Calculated properties

GeSSnTe (R3m, no. 160), [1-100]–[0001] shear strain: +1.12% by r2SCAN+rVV10 → calculated smallest direct gap 0.422 eV
As₂BIn₇P₆ (Pm, no. 6) by HSE06@PBE → calculated smallest direct gap 0.859 eV
InN₂Sc (R-3m, no. 166), -1.5% uniaxial strain parallel to [0001] by r2SCAN meta-GGA → calculated smallest direct gap 3.051 eV
F₃KSn (Pm-3m, no. 221) by r2SCAN meta-GGA → calculated smallest direct gap 1.835 eV
tetragonal O₃PbTi (P4mm, no. 99), lattice parameters set to BaTiO₃ values by mBJ → calculated smallest direct gap 2.872 eV
AsS₃Sb, sheet by HSE03 → calculated smallest direct gap 1.393 eV
HfO₄Zr (P-4m2, no. 115), +1.2% biaxial strain parallel to (001) by WC → calculated smallest direct gap 4.074 eV
AsO₆PbSb (P-31c, no. 163), -2.4% biaxial strain parallel to (0001) by HSE06@PBE → calculated smallest direct gap 3.986 eV